Computed values

crystal, space group, system, method, remark, ΔE_sub [eV]
Si₂CGe, "Pmm2, No. 25", "substitutional lithium on the silicon site (Li(Si)) (next to 2 Ge and 2 Si), on 1 of 16 sublattice sites", PET-OMat-S (machine-learned potential), -, -1.15
ZrCuSiAs, "P4/nmm, No. 129", "substitutional germanium on the arsenic site (Ge(As)), on 1 of 8 sublattice sites", PET-OMat-S (machine-learned potential), -, 0.52
ordered PbZr₀.₅Ti₀.₅O₂S, "I4mm, No. 107", "substitutional bromine on the sulfur site (Br(S)) (next to 1 Zr), on 1 of 6 sublattice sites", PET-OMat-S (machine-learned potential), -, 0.43
Au₃CuNi₂Sn₂, "Amm2, No. 38", "substitutional zinc on the copper site (Zn(Cu)), on 1 of 4 sublattice sites", PBEsol, -, -0.36
ordered BaZr₀.₅Ti₀.₅O₃, "Fm-3m, No. 225", "substitutional hafnium on the titanium site (Hf(Ti)), on 1 of 4 sublattice sites", LAK, doubtful: it includes the strain energy of another functional's geometry, -1.56
ordered PbZr₀.₅Ti₀.₅O₃, "I4mm, No. 107", "substitutional bromine on the oxygen site (Br(O)) (site 2 of 3), on 1 of 18 sublattice sites", LAK, doubtful: it includes the strain energy of another functional's geometry, 4.19
In4Ga3P6As, Cm, "Se substituting for P (site 5 of 6), 1 in 12", r²SCAN, doubtful, 0.46
willemite-II trisilicon tetranitride, "I-43d, No. 220", "substitutional vanadium on the silicon site, on 1 of 12 sublattice sites", PBEsol, doubtful: it includes the strain energy of another functional's geometry, 1.92